First-principles data

## bare NiSi(010), in the setting Pnma, whose b is the shortest axis versus amorphous Si3N4 with 4.3 NH2 and 4.3 NH per nm², initial uptake of MoF6 with no inhibitor, 10 Pa precursor partial pressure
transition-state theory on optB88-vdW//r2SCAN+rVV10 (no better than guessing on published processes) results
remark: r2SCAN+rVV10 missed its lab check on sticking probabilities; first steps on ideal surfaces, not a film's selectivity; one patch of a glass that a learned potential made; the limits are for a further step that takes 1 s or no time; the slab has a lower form; this approach missed its lab check on selectivity; uptake on NiSi(010) may be too high
lower bound of log10 of the NiSi(010)-to-Si3N4 uptake-rate ratio at 550 °C: 1.4
upper estimate of the log10 relative uptake rate, NiSi (010) versus Si3N4, at 550 °C: 2.4

## a-HfO2 with an OH site density of 6.7 sites/nm², reaction O-H* + MoCp2H2 → O-MoH(C5H5)2* + H2 (MoCp2H2 = bis(cyclopentadienyl)dihydridomolybdenum), 1.19 nm² periodic slab model
optB88-vdW//r2SCAN+rVV10 results
remark: r2SCAN+rVV10 missed its lab check on barriers; one patch of a glass that a learned potential made
activation energy from the adsorbed state: 2.02 eV
E_TS relative to the separated reactants: 0.60 eV